AuSr2Te in Cmcm; r2SCAN+rVV10 (remark: metallic, and in good metals electrons carry most of the heat); K/G 1.96; longitudinal elastic wave velocity (v$_l$) 3.12 km s⁻¹; sound velocity v$_T$ (shear mode) 1.72 km s⁻¹; mean sound speed 1.92 km s⁻¹; θ$_D$ 177 K; theoretical minimum κ$_L$ 0.35 W m-1 K-1
NaMnO4 in P21/c; DFT (r2SCAN); K/G 2.02; longitudinal elastic wave velocity (v$_l$) 3.68 km s⁻¹; sound velocity v$_T$ (shear mode) 2.01 km s⁻¹; mean sound speed 2.24 km s⁻¹; θ$_D$ 277 K; theoretical minimum κ$_L$ 0.74 W m-1 K-1
Y$_3$Cu$_4$Sn$_2$Si$_2$ in Immm; DFT (r2SCAN) (remark: metallic, and in good metals electrons carry most of the heat); K/G 1.50; longitudinal elastic wave velocity (v$_l$) 5.38 km s⁻¹; sound velocity v$_T$ (shear mode) 3.19 km s⁻¹; mean sound speed 3.54 km s⁻¹; θ$_D$ 397 K; theoretical minimum κ$_L$ 0.93 W m-1 K-1
MgPd$_3$ in I4/mmm; DFT (r2SCAN) (remark: metallic, and in good metals electrons carry most of the heat); K/G 3.05; longitudinal elastic wave velocity (v$_l$) 4.68 km s⁻¹; sound velocity v$_T$ (shear mode) 2.24 km s⁻¹; mean sound speed 2.51 km s⁻¹; θ$_D$ 302 K; theoretical minimum κ$_L$ 0.83 W m-1 K-1
C8N8Ni2W in I4/mcm; DFT (r2SCAN); K/G 2.02; longitudinal elastic wave velocity (v$_l$) 5.18 km s⁻¹; sound velocity v$_T$ (shear mode) 2.82 km s⁻¹; mean sound speed 3.15 km s⁻¹; θ$_D$ 348 K; theoretical minimum κ$_L$ 0.83 W m-1 K-1
MgVO$_2$ in R$\bar{3}$m; r2SCAN+U; K/G 1.45; longitudinal elastic wave velocity (v$_l$) 8.54 km s⁻¹; sound velocity v$_T$ (shear mode) 5.12 km s⁻¹; mean sound speed 5.66 km s⁻¹; θ$_D$ 792 K; theoretical minimum κ$_L$ 2.3 W m-1 K-1
ScPd$_6$Au$_5$ in Immm; DFT (r2SCAN) (remark: metallic, and in good metals electrons carry most of the heat); K/G 3.38; longitudinal elastic wave velocity (v$_l$) 4.00 km s⁻¹; sound velocity v$_T$ (shear mode) 1.84 km s⁻¹; mean sound speed 2.08 km s⁻¹; θ$_D$ 244 K; theoretical minimum κ$_L$ 0.67 W m-1 K-1
HfZr4Ru5 in P4/mmm; DFT (r2SCAN) (remark: metallic, and in good metals electrons carry most of the heat); K/G 2.12; longitudinal elastic wave velocity (v$_l$) 5.62 km s⁻¹; sound velocity v$_T$ (shear mode) 3.02 km s⁻¹; mean sound speed 3.37 km s⁻¹; θ$_D$ 389 K; theoretical minimum κ$_L$ 0.97 W m-1 K-1